Calculated properties

amorphous In-Ga-Zn-O (In:Ga:Zn = 4:2:3), Zn atom (bonded to 5 O; 3.33 Å from the defect) at interstitial H (charge -1; as H on metal; nearest metals Ga at 1.6 Å, Zn at 2.0 Å, In at 2.7 Å, Zn at 3.0 Å and Zn at 3.3 Å) by r²SCAN (remark: not checked against measurements; a learned potential made the glass; usually not the lowest form at this charge; without the cell's charged background, about 0.2 eV higher per unit of positive charge; with the core hole its sign may differ) -> initial-state Zn 1s core-level binding energy shift relative to the Zn average in the defect-free film -0.52 eV, defect-induced initial-state shift in the Zn 1s binding energy of the same atom -0.19 eV
amorphous-phase InGaZnO4, Ga atom (bonded to 4 O; 2.63 Å from the defect) at an O vacancy (charge +2; the missing O was bonded to 2 Ga and 1 Zn; nearest metals Ga at 2.1 Å, Zn at 2.2 Å, Ga at 2.6 Å, Zn at 3.0 Å and In at 3.2 Å) by HSE06 on r²SCAN geometries (remark: such values missed their lab check; a learned potential made the glass) -> NQCC C_Q for Ga-71 19.0 MHz
antipolar Pbca phase of HfO2 with 25% of the cations replaced by Zr, layer by layer, in adjacent cation planes normal to the b axis of the ferroelectric phase, σ = 0, Hf24Zr8O64 supercell by r²SCAN+rVV10 -> effective coordination number of Zr 6.8, average first-shell bond length of Zr 2.147 Å, effective coordination number of Hf 6.9, average first-shell bond length of Hf 2.135 Å, effective coordination number of O 3.5, average first-shell bond length of O 2.136 Å
antiparallel PtS2 homobilayer with the stacking sequence AbC AcB, anion sites in capitals, lowest plane first, at a biaxial strain of -2% by HSE06 on r²SCAN+rVV10 geometries (remark: not checked against measurements) -> calculated energy gap 2.06 eV
gaseous ZnMe(hfac), name: (hexafluoroacetylacetonato)(methyl)zinc by binary-encounter-Bethe (BEB) theory on Hartree-Fock orbitals with an ωB97M-V threshold (remark: not checked against measurements) -> ⟨σ_ion v⟩ for Maxwellian electrons at kT_e = 2 eV 2e-16 m³/s, ⟨σ_ion v⟩ for Maxwellian electrons at kT_e = 3 eV 1.8e-15 m³/s, ⟨σ_ion v⟩ for Maxwellian electrons at kT_e = 5 eV 1.4e-14 m³/s, ⟨σ_ion v⟩ for Maxwellian electrons at kT_e = 10 eV 9.2e-14 m³/s
SeOCl2 + O channel of gas-phase SeO2Cl2 dissociation by PBE0-D3(BJ)//ωB97X-D3(BJ) (remark: not checked against measurements) -> 0 K bond dissociation energy 2.16 eV
(0001)-oriented 4H-SiC in which every outermost silicon atom carries one hydrogen atom, etch step (*C)2SiF2 + HF(g) + H2O(g) → (*C)SiF3 + *CH + H2O(g) (HF breaking the Si-C back bond, with H2O as the proton's relay; once the site has reacted with 1 HF), 0.98 nm² surface cell by HSE06-D3(BJ)//r²SCAN+rVV10 (remark: r2SCAN+rVV10 missed its lab check on barriers; on the hexagonally stacked one of this polytype's two terraces) -> forward barrier from the adsorbed state 2.57 eV, transition-state energy minus the sum of the isolated reactant energies 1.86 eV
additional Sb atom in organosilicate glass (SiCOH) with a 25% fraction of CH2 bridging groups, ensemble mean over amorphous models, lowest-energy site in each by PBEsol on r²SCAN geometries (remark: not checked against measurements; the glass is a bond-switching model) -> (+/0) donor level above the valence band 1.83 eV, (0/-) acceptor level above the valence band 3.63 eV
BN* dissociation to B* and N* on the Ru(10-15) surface by rev-vdW-DF2 -> stretched B-N bond length in the TS geometry (bond breaking) 2.32 Å, modulus of the imaginary harmonic frequency of the transition structure on a rigid slab 234 cm-1, net atomic Bader charges summed over the adsorbate in the transition state -0.72 e, zero-point energy contribution to the forward activation barrier -0.04 eV
iridium monosilicide (space group Pnma, orthorhombic), no deviation from stoichiometry by RPBE + transition-state theory with r²SCAN vibrations (remark: the same calculation in r2SCAN missed its lab check on diffusion in compounds; the perfect crystal would probably distort at 0 K; a lower path may exist; the crystal distorts easily, so it may depend on the cell; may not be converged with the cell's size) -> diffusion activation energy Q of Ir along [100] for net transport, not tracer diffusion, at 300 °C 3.80 eV, log10 of the mass-transport (non-tracer) diffusion coefficient of Ir along the a axis in cm²/s at 100 °C -53.9, log10 of the mass-transport (non-tracer) diffusion coefficient of Ir along the a axis in cm²/s at 300 °C -36.0, log10 of the mass-transport (non-tracer) diffusion coefficient of Ir along the a axis in cm²/s at 400 °C -31.1
amorphous In-Ga-Zn-O (In:Ga:Zn = 1:1:4), O atom (bonded to 1 In and 3 Zn; 3.23 Å from the defect) at interstitial H (charge +1; as a hydroxyl; nearest metals Zn at 2.3 Å, Ga at 2.5 Å, Zn at 2.5 Å, In at 2.6 Å and Zn at 2.9 Å) by r²SCAN (remark: such values missed their lab check; a learned potential made the glass; includes a lasting rearrangement of the glass) -> NQCC C_Q for ¹⁷O 1.38 MHz, EFG asymmetry parameter η 0.89
zinc telluride (space group F-43m, cubic), silicon replacing zinc by DD-RSH-CAM -> maximum stable charge state, q_max 2 e
gas-phase reaction Ta(SiMe3)F4 → TaF4 + SiMe3 by a collision-limit estimate on PBE0-D3(BJ) (remark: not checked against measurements) -> log10(k∞,max/s⁻¹) at 200 °C -7.1, log10(k∞,max/s⁻¹) at 300 °C -2.6, log10(k∞,max/s⁻¹) at 400 °C 0.6
MgGa2 (space group P6_3/mmc, hexagonal), r2SCAN-relaxed structure by HSE06 + Boltzmann transport with a constant mean free path (remark: the same calculation in r2SCAN missed its lab check) -> ordinary Hall effect (OHE) coefficient in a weak a-axis magnetic field at 295 K (negative for electrons) -4.68 ×10⁻¹⁰ m³/C, low-field ordinary Hall coefficient RH at 295 K for B ∥ c -3.20 ×10⁻¹⁰ m³/C, ordinary RH at 295 K (low-field limit, directional average, negative if electron-like) -4.18 ×10⁻¹⁰ m³/C
monoclinic hafnium oxide (space group P2_1/c, monoclinic), aluminum replacing hafnium, total magnetic moment 1 μB for q = 0 and 0 μB for q = -1 by r²SCAN (remark: the same atoms are lower as another defect; the host also self-traps holes; from an extrapolated curve; such barriers missed their lab check, and real ones can be far lower) -> hole capture barrier Eb (classical, CCD, initial charge state q = -1) 0.10 eV, Marcus barrier height for hole trapping at the defect with charge -1 0.12 eV
polar orthorhombic Hf0.5Zr0.5O2 (space group 29) with cation-site Al at 6.25% and compensating O vacancies on 1.56% of the O sublattice, (001) layer biaxially strained by -2%, one Hf15Zr15Al2O63 quasirandom cell, no configurational averaging by PBEsol (remark: not checked against measurements) -> ⟨ε^S⟩, static relative permittivity 24.4, static dielectric constant normal to the film at fixed strain 28.4, one third of the trace of the optical dielectric tensor 5.23, static dielectric constant for E ∥ a (long axis), clamped cell 20.4, static relative permittivity εr along the b axis at constant strain 24.3, polar-axis (c) static dielectric constant, strain-clamped 28.4